First-principles data

## W segregant at the N-terminated Ir(111)/WC-type TaN(0001) coincidence interface, Γ = 1/1.02 atoms/nm², 16:13 interface supercell, twisted by 13.9°, TaN lattice strained 2.7% and 2.7%
RPBE results
remark: the same calculation in r2SCAN missed its lab check; an idealized interface, with no sites tried inside the TaN; the fracture surfaces are metastable
Δ(2γ_int) per solute atom in the Rice-Wang model, solute on the TaN fracture surface (negative = embrittling): 1.41 eV

## zircon (ZrSiO₄), N substitutional on O neighboring a La substitutional on Zr, charge +1, spin 1/2, about C1 symmetry, nucleus: Zr with 7 O at 2.04 to 2.50 Å and 1 N at 2.26 Å, 2.26 Å from the atom with the most spin
hybrid DFT (HSE06) results
remark: a lower, rearranged state exists
atomic f spin population ρ_f (PAW sphere): 0.001 electrons

## IrSi (Pnma, #62), Cu diffusion via vacancies, Si sublattice, paired with V_Si, lattice parameters b < a < c
optB86b-vdW on r²SCAN geometries results
remark: the same calculation in r2SCAN missed its lab check
Q at fixed vacancy concentration: 0.46 eV

## tetragonal rutile SnO₂, Ga substitutional on Sn neighboring a F substitutional on O, minimum-energy configuration at every charge state
DD-r²SCAN results
remark: not checked against measurements
defect relaxation volume for q = 0: -3.9 Å³
strain derivative of the formation energy in charge state 0 under tensile biaxial strain in the (001) plane: 55 meV/%
strain derivative of the defect formation energy under uniaxial tension along [100], charge state 0: 11 meV/%

## (111) face of bare iridium, ordered monolayer of the thiol C7H8S (R-SH → RS* + ½ H2, R = benzyl), areal density 3.93 nm⁻², 2-molecule supercell
r²SCAN+rVV10 on rev-vdW-DF2 geometries results
remark: not checked against measurements; a thicker slab probably binds a little more strongly
energy of reaction per attached molecule starting from the unfunctionalised substrate and the gas (negative if downhill): -2.33 eV

## amorphous oxide of Ga and Zn in the atomic ratio 1:2, Ga atom (bonded to 5 O; 3.88 Å from the defect) at interstitial H (charge +1; as a hydroxyl; nearest metals Ga at 2.4 Å, Zn at 2.4 Å, Zn at 2.5 Å, Zn at 2.9 Å and Zn at 3.0 Å)
DFT (r2SCAN) results
remark: such values missed their lab check; a learned potential made the glass; includes a lasting rearrangement of the glass
⁷¹Ga quadrupole coupling C_Q (eQV_zz/h): 27.5 MHz
quadrupole asymmetry parameter η: 0.47

## bixbyite In₂O₃, Au substitutional on In, In sublattice position coordinated by 6 O atoms, mean separation 2.19 Å, total spin magnetization 1 μB (charge state +1), 0 μB (charge state 0), metastable state of the +1 defect
DFT (r2SCAN) results
remark: one charge is never the lowest (negative U); such values missed their lab check
Franck–Condon energy E_FC in final charge state +1, from the ground-state geometry of initial charge state 0: 0.70 eV
S (q = +1, from the q = 0 geometry): 20
1D effective phonon energy ħΩ, charge +1, +1/0 CCD: 28 meV
Franck–Condon energy E_FC in final charge state 0, from the ground-state geometry of initial charge state +1: 0.89 eV
S (q = 0, from the q = +1 geometry): 27
1D effective phonon energy ħΩ, charge 0, +1/0 CCD: 28 meV

## clean NiSi(010) surface (indexed in Pnma with b as the shortest axis), surface Ni atom (bonded to 4 Si, and to N of the adsorbate; 0.4 Å above the adsorbate-free surface's top heavy atom) beside intact adsorbed Ta(NMe2)5, adsorbed at a surface density of 0.44 × 10¹⁴ per cm²
PBEsol ΔSCF on r²SCAN+rVV10 geometries results
remark: its lab check passed, but had no case like this; the thin slab distorts; the surface is metastable, as it has a lower form; its calibration, in a metal, may not carry over; at best metastable, as a reacted form is lower
Ni 2p3/2 binding energy (referenced to the Fermi level, calibrated to one measured line): 852.90 eV

## OH-terminated α-Al₂O₃(0001) with 15.3 bridging OH nm⁻², band of the O-H stretch of OH bonded to two Al (one mode per cell) at the reacting site after the step O-SiMe3* + AlMe3 → O-AlMe2* + SiMe4 (earlier: SiMe3(NMe2) binds at O-H and loses NMe2 as HNMe2), computational cell 1.4 nm² in area
r²SCAN+rVV10 results
remark: the product may have lower forms
mean bond distance of the stretching bonds: 0.958 Å
bond-parallel Cartesian force constant k_∥ between the two bonded atoms: 51.0 eV/Å²

## SiH(NMe2)3 adsorbed on fluorinated anatase TiO2(101), with 5.2 terminal F and 5.2 bridging F per nm², coverage 0.86 per nm², reacted: SiC6H19N3F (with F from the surface, unbound), 1 Si-H bond opened and 1 N-H bond formed
r²SCAN+rVV10 results
remark: not checked against measurements; electrons probably enter the slab's conduction band, so it's sensitive to the cell and method; other products may be lower
reactive adsorption energy from the gas (negative if exothermic): -2.71 eV

## monoclinic ZrO₂ (P2₁/c, #14), Y substitutional on Zr neighboring a F substitutional on O, charge +1, spin 1/2, on the O site with 3 Zr at a mean 2.09 Å, about C1 symmetry, nucleus: Zr with 7 O at 2.07 to 2.19 Å, 2.16 Å from the atom with the most spin
r²SCAN on HSE06 geometries results
quadrupolar coupling constant of ⁹¹Zr: -18.4 MHz
spin-up minus spin-down electron count in the atom's Voronoi cell: -0.019 electrons

## the reactant complex of the gas-phase oxidative addition RhCl(CO)2 + PH3 → RhH(PH2)Cl(CO)2, singlet
PBE0-D3(BJ)//ωB97X-D3(BJ) results
remark: not checked against measurements
relative enthalpy ΔH at 298 K (isolated reactants taken as zero): -147.2 kJ mol⁻¹

## clean Ge(100)-p(2×2) buckled-dimer surface after addition of 9.4 F atoms per nm², recoil ejection of GeF from the surface, outward-normal kick to the whole GeF group, 2 Ge-Ge and 2 Ge-F bonds to the surface, Ge 1.73 Å below the highest atom, 1.28 nm² cell, 0 K
DFT (r2SCAN) results
remark: Bader's method divides the host's own bonds unreliably
Bader effective charge of the struck germanium atom before momentum transfer: 1.29 e
mean partial charge from Bader analysis on the germanium attached to it before momentum transfer: 0.01 e

## an O vacancy near the interface of amorphous Al2O3 on β-Ga2O3(-201), 5.0 Å into the amorphous Al2O3 from interface 1, at a site bonded to 3 Al
hybrid DFT (HSE06) results
remark: one site in one model; a metastable level; this method missed its lab check; includes rebonding
vertical level above valence band of β-Ga2O3 (charge 0 to +1): 2.05 eV
Franck-Condon shift in the final state of the 0 → +1 charge transition: 2.01 eV
mass-weighted distortion ΔQ (+1/0): 6.6 amu^½ Å

## interstitial H atom in the vicinity of the a-Al₂O₃/a-Si₃N₄ interface, distance to interface 1 = 4.6 Å, in a-Al₂O₃, CN(O) = 1 at q = +1, CN(Al) = 1 at q = -1
hybrid DFT (HSE06) results
remark: one site in one model; the H stays a proton, with its electrons on the stack's own atoms
total spin moment in charge state 0: 1 Bohr magnetons
d(H–O), shortest bond of the H atom, q = 0: 0.984 Å
IAO charge of the H atom, charge state 0: 0.35 e
max. Hirshfeld spin per atom (Al, q = 0): 0.44 Bohr magnetons

## Ag diffusion along the Σ17 (410)[001] symmetric tilt grain boundary in fcc Cu
DFT (r2SCAN) results
remark: this method missed its lab check; may depend on the cell's width
Q ∥ [001] (incl. any defect formation): 1.39 eV
change in diffusion activation energy from bulk to boundary (direction of lowest activation energy): -0.41 eV
lowest grain-boundary diffusion activation energy relative to bulk, including the segregation energy: -1.28 eV